Calculated properties

At the PBEsol level, Ga at the Σ5 (310)[001] symmetric tilt grain boundary in bcc Mo (one solute atom per 0.78 nm²) (remark: the same calculation in r2SCAN missed its lab check) shows a segregation energy from a substitutional site in bulk Mo (negative if bound) (most stable site) of -0.32 eV.